We ran MACE-MPA-0 (machine-learned potential) on PdAuIn2 in P-3m1 and found that its elastic constant C44 is 30.31 GPa and its Poisson's ratio (Hill average) is 0.412.